BeAg2TiSe4 [No. 121]; DFT (r2SCAN); directional harmonic mean hole mass ⟨1/mh*⟩⁻¹ 1.817 m_0
LaSnSbO6 [No. 149]; DFT (PBEsol) (remark: doubtful); directional harmonic mean hole mass ⟨1/mh*⟩⁻¹ 2.560 m_0
ordered Cd0.5Hg0.5Se0.25Te0.75 [No. 160]; TASK; directional harmonic mean hole mass ⟨1/mh*⟩⁻¹ 0.091 m_0
KBiSTe [No. 160]; DFT (LDA) (remark: doubtful); directional harmonic mean hole mass ⟨1/mh*⟩⁻¹ 0.333 m_0
Fr4AuBr3 [No. 65]; DFT (PBEsol); directional harmonic mean hole mass ⟨1/mh*⟩⁻¹ 1.206 m_0; G_VRH 5.20 GPa; E_Hill 13.58 GPa; Voigt-Reuss-Hill Poisson ratio ν_VRH 0.307; longitudinal acoustic velocity (polycrystalline average) 1.813 km/s
FrLiCdTeSe [No. 20]; DFT (r2SCAN); directional harmonic mean hole mass ⟨1/mh*⟩⁻¹ 0.553 m_0
Sr2SbI [No. 166]; SCAN+rVV10; directional harmonic mean hole mass ⟨1/mh*⟩⁻¹ 0.546 m_0
RbBrCl2 [No. 194]; mTASK (remark: doubtful); directional harmonic mean hole mass ⟨1/mh*⟩⁻¹ 2.901 m_0
Rb2ThPbS4 [No. 10]; DFT (r2SCAN); directional harmonic mean hole mass ⟨1/mh*⟩⁻¹ 0.643 m_0
YAgS2 [No. 113]; HSE12s; directional harmonic mean hole mass ⟨1/mh*⟩⁻¹ 0.617 m_0; G_VRH 33.15 GPa; E_Hill 85.83 GPa; single-crystal elastic constant C11 111.2 GPa; single-crystal elastic constant C12 55.12 GPa; single-crystal elastic constant C13 48.45 GPa
BeCd2ZnTe4 [No. 160]; DFT (PBEsol); directional harmonic mean hole mass ⟨1/mh*⟩⁻¹ 0.220 m_0; G_VRH 18.77 GPa; E_Hill 49.57 GPa; single-crystal elastic constant C11 70.61 GPa; single-crystal elastic constant C12 30.92 GPa
Si5Sn [No. 119]; DFT (r2SCAN); directional harmonic mean hole mass ⟨1/mh*⟩⁻¹ 0.191 m_0
CsRbK2Zn2O4 [Amm2]; r2SCAN+D3(BJ) (remark: doubtful); directional harmonic mean hole mass ⟨1/mh*⟩⁻¹ 1.611 m_0
Na2ScO6Cl [No. 148]; SOGGA; directional harmonic mean hole mass ⟨1/mh*⟩⁻¹ 2.725 m_0; G_VRH 80.04 GPa; E_Hill 201.8 GPa; single-crystal elastic constant C11 258.2 GPa; single-crystal elastic constant C12 92.96 GPa
Li2MgSnSe4 [No. 82]; DFT (PBEsol); directional harmonic mean hole mass ⟨1/mh*⟩⁻¹ 0.510 m_0; G_VRH 11.99 GPa; E_Hill 31.97 GPa; single-crystal elastic constant C11 40.30 GPa; single-crystal elastic constant C12 25.15 GPa
KLiMgS2 [I-4m2]; DFT (r2SCAN); directional harmonic mean hole mass ⟨1/mh*⟩⁻¹ 1.183 m_0